Calculated properties

When trigonal MgBr₂(0001)/cubic Si(111) is calculated with r2SCAN+rVV10 with HSE06 band edges, the barrier height for holes going from the film to the substrate is -2.85 eV and the barrier height for electrons going from the substrate to the film is 1.49 eV.
We ran r2SCAN+rVV10 with HSE06 band edges on rhombohedral InF₃(101̄4)/cubic Y₂O₃(110) and found that its barrier height for holes going from the film to the substrate is -2.67 eV and its barrier height for electrons going from the substrate to the film is -1.91 eV.
We ran r2SCAN+rVV10 with HSE06 band edges on cubic CuBr(110)/rhombohedral Ga₇Te₁₀(011̄2) and found that its barrier height for holes going from the film to the substrate is -0.250 eV and its barrier height for electrons going from the substrate to the film is 0.450 eV.
We ran r2SCAN+rVV10 with HSE06 band edges on monoclinic B₄C(010)/tetragonal CdZnTe₂(100) [zincblende (110)] and found that its barrier height for holes going from the film to the substrate is -0.978 eV and its barrier height for electrons going from the substrate to the film is 1.28 eV.
We ran r2SCAN+rVV10 with HSE06 band edges on Pnnm RuP2(010) on Cm ScAl3N4(010) [wurtzite (11-20)], fit 2 and found that its barrier height for holes going from the film to the substrate is 1.89 eV and its barrier height for electrons going from the substrate to the film is -2.11 eV.
We ran r2SCAN+rVV10 with HSE06 band edges on P42/mnm FeGa3(001) on F-43m InP(100) and found that its barrier height for holes going from the film to the substrate is 0.0568 eV and its barrier height for electrons going from the substrate to the film is -0.404 eV.
We ran r2SCAN+rVV10 with HSE06 band edges on rhombohedral KYS₂(0001)/cubic Si(110), coincidence cell 2 and found that its barrier height for holes going from the film to the substrate is 0.0834 eV and its barrier height for electrons going from the substrate to the film is 2.22 eV.
When tetragonal FeF₂(101)/TiO₂(101) [P4₂/mnm], coincidence cell 2 is calculated with r2SCAN+rVV10 with HSE06 band edges, the barrier height for holes going from the film to the substrate is 1.26 eV and the barrier height for electrons going from the substrate to the film is 1.59 eV.
When rhombohedral Al₂O₃(011̄2)/tetragonal NbBO₄(110) is calculated with r2SCAN+rVV10 with HSE06 band edges, the barrier height for holes going from the film to the substrate is -0.347 eV and the barrier height for electrons going from the substrate to the film is 3.55 eV.
When orthorhombic Ba₂ZnAs₂(010)/monoclinic GdNbO₄(110) is calculated with r2SCAN+rVV10 with HSE06 band edges (remark: 4f levels left out), the barrier height for holes going from the film to the substrate is 3.37 eV and the barrier height for electrons going from the substrate to the film is -0.696 eV.
When tetragonal InGaAs₂(100) [zincblende (110)]/cubic MgO(100), coincidence cell 2 is calculated with r2SCAN+rVV10 with HSE06 band edges, the barrier height for holes going from the film to the substrate is 1.69 eV and the barrier height for electrons going from the substrate to the film is -4.44 eV.
We ran r2SCAN+rVV10 with HSE06 band edges on tetragonal CuAlSe₂(103)/hexagonal K₃P(101̄0) and found that its barrier height for holes going from the film to the substrate is -1.16 eV and its barrier height for electrons going from the substrate to the film is 0.273 eV.
We ran r2SCAN+rVV10 with HSE06 band edges on monoclinic Y₂MoO₆(100)/cubic BaTe(100) and found that its barrier height for holes going from the film to the substrate is -2.22 eV and its barrier height for electrons going from the substrate to the film is -0.933 eV.
We ran r2SCAN+rVV10 with HSE06 band edges on cubic GaAs(111)B/cubic InP(111)A, coincidence cell 3 and found that its barrier height for holes going from the film to the substrate is 0.437 eV and its barrier height for electrons going from the substrate to the film is 0.360 eV. Experimentally, the interface of InP with GaAs has a conduction band offset of 0.43 eV (in size).
When Fm-3m RbI(100) on Fm-3m RbF(100) is calculated with r2SCAN+rVV10 with HSE06 band edges, the barrier height for holes going from the film to the substrate is 2.03 eV and the barrier height for electrons going from the substrate to the film is -1.11 eV.
We ran r2SCAN+rVV10 with HSE06 band edges on P63/mmc BaAgP(10-10) on Fd-3m Ge(100) and found that its barrier height for holes going from the film to the substrate is -0.250 eV and its barrier height for electrons going from the substrate to the film is -0.186 eV.
We ran r2SCAN+rVV10 with HSE06 band edges on orthorhombic Ta₃N₅(001)/monoclinic ZrSe₃(001) and found that its barrier height for holes going from the film to the substrate is 0.174 eV and its barrier height for electrons going from the substrate to the film is 1.46 eV.
We ran r2SCAN+rVV10 with HSE06 band edges on tetragonal KAlF₄(001)/hexagonal ZnO(101̄0) and found that its barrier height for holes going from the film to the substrate is -2.31 eV and its barrier height for electrons going from the substrate to the film is 4.87 eV.
When orthorhombic CaMnO₃(010)/monoclinic BiVO₄(010) is calculated with r2SCAN+rVV10 with HSE06 band edges, the barrier height for holes going from the film to the substrate is -0.260 eV and the barrier height for electrons going from the substrate to the film is -1.49 eV.
When Fm-3m LiBr(110) on I-42d CuGaSe2(110) is calculated with r2SCAN+rVV10 with HSE06 band edges, the barrier height for holes going from the film to the substrate is -2.53 eV and the barrier height for electrons going from the substrate to the film is 2.24 eV.
We ran r2SCAN+rVV10 with HSE06 band edges on orthorhombic Cu₃PSe₄(110)/tetragonal K₂PdCl₄(111) and found that its barrier height for holes going from the film to the substrate is 2.08 eV and its barrier height for electrons going from the substrate to the film is 0.107 eV.
We ran r2SCAN+rVV10 with HSE06 band edges on F-43m ZnSe(110) on P21/c Ca3WO6(001), fit 4 and found that its barrier height for holes going from the film to the substrate is 1.76 eV and its barrier height for electrons going from the substrate to the film is -0.519 eV.
We ran r2SCAN+rVV10 with HSE06 band edges on Pnma Ca2SiO4(100) on R3m GeTe(11-20) and found that its barrier height for holes going from the film to the substrate is -3.33 eV and its barrier height for electrons going from the substrate to the film is 1.90 eV.
When tetragonal InGaP₂(100) [zincblende (110)]/tetragonal CuGaSe₂(110) is calculated with r2SCAN+rVV10 with HSE06 band edges, the barrier height for holes going from the film to the substrate is -0.0477 eV and the barrier height for electrons going from the substrate to the film is 0.369 eV.